Simulation summary

- TaZrCN in P4/mmm, (110) surface, 9.0 Å film: DFT-PBEsol mean distance to the closest neighbouring atom 2.155 Å, separation of the film's two opposite outermost atomic planes 6.856 Å, closest atom–atom distance 2.034 Å
- pyrite-type silicon diphosphide (001) in Pa-3, film 11.4 angstroms in thickness: DFT-PBEsol mean distance to the closest neighbouring atom 2.219 Å, separation of the film's two opposite outermost atomic planes 10.08 Å, closest atom–atom distance 2.158 Å
- GeSe2 (germanium(IV) selenide) in Fdd2, (010)-oriented surface, film 10.1 angstroms in thickness: DFT-PBE mean distance to the closest neighbouring atom 2.405 Å, separation of the film's two opposite outermost atomic planes 8.968 Å, closest atom–atom distance 2.376 Å
- In2Ga3N2As3 (100) in Imm2, film 7.8 angstroms in thickness: DFT-PBE mean distance to the closest neighbouring atom 2.269 Å, separation of the film's two opposite outermost atomic planes 7.557 Å, closest atom–atom distance 1.921 Å
- body-centered cubic columbium (111), film 3.8 angstroms in thickness: DFT-PBEsol mean distance to the closest neighbouring atom 2.543 Å, separation of the film's two opposite outermost atomic planes 2.393 Å, closest atom–atom distance 2.393 Å
- MgPbO2 in P4mm, sheet, 1 layer: rev-vdW-DF2 mean distance to the closest neighbouring atom 2.094 Å, geometric thickness (center to center of the outermost atoms) 1.581 Å, a 3.967 Å
- In2AlAsSb2 (11-20) in P3m1, film 6.7 angstroms in thickness: DFT-PBE mean distance to the closest neighbouring atom 2.669 Å, separation of the film's two opposite outermost atomic planes 5.312 Å, closest atom–atom distance 2.439 Å
- rhombohedral BiAlO3 in R3c, (11-20) surface, 8.0 Å film: DFT-PBEsol mean distance to the closest neighbouring atom 1.929 Å, separation of the film's two opposite outermost atomic planes 7.395 Å, closest atom–atom distance 1.785 Å
- GaAlNP (11-20) in P3m1, film 5.2 angstroms in thickness: DFT-r2SCAN mean distance to the closest neighbouring atom 1.981 Å, separation of the film's two opposite outermost atomic planes 4.316 Å, closest atom–atom distance 1.796 Å
- Bi2Te3 in R-3m, sheet, 1 layer: PBE+D3(BJ) mean distance to the closest neighbouring atom 3.093 Å, geometric thickness (center to center of the outermost atoms) 7.576 Å, a 4.349 Å
- S (elemental sulfur) in Cmmm, (001)-oriented surface, film 15.5 angstroms in thickness: DFT-PBE (remark: doubtful) mean distance to the closest neighbouring atom 2.234 Å, separation of the film's two opposite outermost atomic planes 13.43 Å, closest atom–atom distance 2.059 Å
- Al3As2Bi in I-4m2, (100) surface, 8.3 Å film: DFT-PBEsol mean distance to the closest neighbouring atom 2.493 Å, separation of the film's two opposite outermost atomic planes 6.942 Å, closest atom–atom distance 2.433 Å